Calculated properties

[r2SCAN and r2SCAN+rVV10] montroydite (HgO): highest longitudinal-optic (LO) polar mode frequency = 664 cm-1
[DFT-r2SCAN] Be2TeSe in I-42d: highest longitudinal-optic (LO) polar mode frequency = 531 cm-1
[r2SCAN and r2SCAN+rVV10] Cd5Te4Se in P3m1: highest longitudinal-optic (LO) polar mode frequency = 192 cm-1
[DFT-r2SCAN] Y(BH4)3 in Fm-3c: highest longitudinal-optic (LO) polar mode frequency = 2423 cm-1
[DFT-r2SCAN] Ca4ZnO5 (calcium zinc oxide) in I4: highest longitudinal-optic (LO) polar mode frequency = 580 cm-1
[r2SCAN and r2SCAN+rVV10] Mg5Te4Se in P3m1: highest longitudinal-optic (LO) polar mode frequency = 319 cm-1
[DFT-r2SCAN] paracelsian (BaAl2Si2O8): highest longitudinal-optic (LO) polar mode frequency = 1129 cm-1
[DFT-r2SCAN] Ba2MgO3 (barium magnesium oxide) in C2/c: highest longitudinal-optic (LO) polar mode frequency = 682 cm-1
[r2SCAN+U and HSE06] kieserite-type CoSeO4·H2O: highest longitudinal-optic (LO) polar mode frequency = 3395 cm-1
[DFT-r2SCAN] Sr2Hf7O16 (strontium hafnium oxide) in R-3: highest longitudinal-optic (LO) polar mode frequency = 729 cm-1
[DFT-r2SCAN] RbAsF6 in R-3: highest longitudinal-optic (LO) polar mode frequency = 729 cm-1
[r2SCAN and r2SCAN+rVV10] CaAl2Si2-type BaMg2As2: highest longitudinal-optic (LO) polar mode frequency = 305 cm-1
[DFT-r2SCAN] KSbO2 in C2/c: highest longitudinal-optic (LO) polar mode frequency = 657 cm-1
[r2SCAN and HSE06] ZnIrF6 (zinc iridium fluoride) in R-3: highest longitudinal-optic (LO) polar mode frequency = 651 cm-1
[DFT-r2SCAN] SrAg2GeSe2S2 in C2: highest longitudinal-optic (LO) polar mode frequency = 398 cm-1
[DFT-r2SCAN] α-eucryptite (LiAlSiO4) in R3: highest longitudinal-optic (LO) polar mode frequency = 1093 cm-1